{"compound": "monoclinic Ag2 F6 Ge1", "space_group": "P2₁/c, No. 14", "system": "conduction-band electrons", "method": "HSE06 + spin-orbit coupling", "900 K Seebeck coefficient when doped to 1e+18 carriers per cubic centimeter [μV K⁻¹]": -555, "900 K Seebeck coefficient when doped to 1e+19 carriers per cubic centimeter [μV K⁻¹]": -358, "900 K Seebeck coefficient when doped to 1e+20 carriers per cubic centimeter [μV K⁻¹]": -173}
{"compound": "Ag2ZnGeSe4", "space_group": "I-4", "system": "holes", "method": "HSE06 + spin-orbit coupling", "900 K Seebeck coefficient when doped to 1e+18 carriers per cubic centimeter [μV K⁻¹]": 682, "900 K Seebeck coefficient when doped to 1e+19 carriers per cubic centimeter [μV K⁻¹]": 486, "900 K Seebeck coefficient when doped to 1e+20 carriers per cubic centimeter [μV K⁻¹]": 297, "900 K Seebeck coefficient when doped to 1e+21 carriers per cubic centimeter [μV K⁻¹]": 140}